Calculated properties

According to DFT-r2SCAN, NaMgAs (P4/nmm) has a rms displacement along one axis at 0 K (Na) of 0.082 Å, a rms displacement along one axis at 0 K (Mg) of 0.058 Å and a rms displacement along one axis at 0 K (As) of 0.044 Å. At the DFT-r2SCAN level, Ca2LaTaO6 (Pc) shows a rms displacement along one axis at 0 K (Ca) of 0.048 Å, a rms displacement along one axis at 0 K (La) of 0.035 Å, a rms displacement along one axis at 0 K (Ta) of 0.028 Å and a rms displacement along one axis at 0 K (O) of 0.060 Å. According to DFT-r2SCAN, Y3Ag3TeS8 (R-3m) has a rms displacement along one axis at 0 K (Ag) of 0.066 Å, a rms displacement along one axis at 0 K (Y) of 0.045 Å, a rms displacement along one axis at 0 K (Te) of 0.039 Å and a rms displacement along one axis at 0 K (S) of 0.056 Å. According to r²SCAN+U, CoInF6 (P-1) has a rms displacement along one axis at 0 K (Co) of 0.040 Å, a rms displacement along one axis at 0 K (In) of 0.037 Å and a rms displacement along one axis at 0 K (F) of 0.066 Å. At the DFT-r2SCAN level, skutterudite IrP3 shows a rms displacement along one axis at 0 K (Ir) of 0.024 Å and a rms displacement along one axis at 0 K (P) of 0.041 Å. According to r²SCAN+rVV10, Ba2MgBiAs (Cmc2_1) has a rms displacement along one axis at 0 K (Ba) of 0.042 Å, a rms displacement along one axis at 0 K (Mg) of 0.062 Å, a rms displacement along one axis at 0 K (Bi) of 0.036 Å and a rms displacement along one axis at 0 K (As) of 0.046 Å. According to DFT-r2SCAN, monoclinic Rb2MoO4 has a rms displacement along one axis at 0 K (Rb) of 0.053 Å, a rms displacement along one axis at 0 K (Mo) of 0.042 Å and a rms displacement along one axis at 0 K (O) of 0.074 Å. At the DFT-r2SCAN level, GeRuTe (P21/c) shows a rms displacement along one axis at 0 K (Ge) of 0.038 Å, a rms displacement along one axis at 0 K (Ru) of 0.031 Å and a rms displacement along one axis at 0 K (Te) of 0.031 Å.